First-principles data

DD-PBE0 on r2SCAN+rVV10 geometries predicts that anatase TiO2 with 1 Ba for Ti and 2 interstitial H in 8 formula units (lowest arrangement found, stress-free, space group Cm) (remark: not checked against measurements) has a calculated band gap of 3.41 eV.

r2SCAN+rVV10 gives the tetragonal (P42/nmc) phase of ZrO₂ doped with Y on 6.25% of cation sites, with 1.56% of the O sites vacant for charge compensation (film constrained in plane to the (001) net of the polar phase, biaxially strained by -2%, own lowest-energy orientation, alloy modeled by one Zr₃₀Y₂O₆₃ SQS) (remark: not checked against measurements) a mean optical permittivity of 5.04.

LAK + Landauer transport predicts that L12 Al₃Sc Σ5 (310)[001] STGB containing Cu substituted for Al (0.95 at/nm² of solute) (remark: the same calculation in r2SCAN missed its lab check on pure metals' clean boundaries; may not be converged) has a specific resistance added to the clean boundary's of 0.030 fΩ m², a specific resistance of 1.84 fΩ m², a mean electron reflection probability of 51.6 % and a Landauer conductance per area of 0.2796 ×10¹⁵ S/m².

r2SCAN ΔSCF on r2SCAN+rVV10 geometries gives a surface Mo atom (bonded to 10 Mo, and to Co of the adsorbate; 0.1 Å above the adsorbate-free surface's top heavy atom; one of 3 alike) beside the adsorbed product of the step Co(C5H5)(CO)* → Co(C5H5)* + CO* (earlier: CoCp(CO)2 dissociates at its bond to CO) on bare Mo(110) (coverage 0.89 per nm²) (remark: its lab check passed, but had no case like this; the product may have lower forms) a core-level Mo 3d5/2 binding energy (from the Fermi level, calibrated to one measured line) of 227.84 eV, a core-level Mo 3d5/2 binding-energy shift (relative to the substrate's own line) of -0.06 eV, an initial-state part of the Mo 3d5/2 shift (relative to the substrate's own line) of -0.06 eV and a final-state (screening) part of the Mo 3d5/2 shift (relative to the substrate's own line) of 0.00 eV.

DD-PBE0 on r2SCAN+rVV10 geometries gives the 4-formula-unit SrTiO₃ perovskite supercell with 3 Ba substituted for Sr (lowest arrangement found, (111) film at +2% biaxial strain, space group Pm) (remark: not checked against measurements; for one orientation of the dopants) a calculated band gap of 4.01 eV.

G₀W₀@r2SCAN + r2SCAN relaxation energies predicts that an Al-on-Ta substitution in ferroelectric LiTaO₃ (remark: a charge may not be stable; the host's gap is unsure; the carriers probably lie mostly on the host's atoms; not converged with the cell's size; not checked against measurements) has a transition level above valence band (+2/+1) of 1.58 eV.

LAK with a full core hole on r2SCAN geometries gives an O atom (of a hydroxyl; neighbours Zn at 2.14 Å (which has 5 O), In at 2.18 Å (6 O), In at 2.37 Å (6 O); H at 0.967 Å; 0.97 Å from the defect) at interstitial H (charge +1; as a hydroxyl; nearest metals Zn at 2.5 Å, Zn at 2.6 Å, In at 2.7 Å, In at 2.8 Å and Ga at 2.9 Å) in amorphous oxide with a metal composition of In:Ga:Zn = 1:1:2 (1 eV line broadening, absolute energy scale set by the measured peak of ZnO) (remark: not checked against measurements; a learned potential made the glass; includes a lasting rearrangement of the glass) a peak cross-section of the O K-edge absorption (1st of 3 peaks) of 1.24 Mb, a peak cross-section of the O K-edge absorption (2nd of 3 peaks) of 0.86 Mb and a peak cross-section of the O K-edge absorption (3rd of 3 peaks) of 0.44 Mb.

ωB97M-V//ωB97X-D3(BJ) predicts that the gas-phase dissociation TiCl(OMe)3⁻ → TiCl(OMe)2 + OCH3⁻ (remark: not checked against measurements) has a dissociation energy at 0 K of 3.45 eV.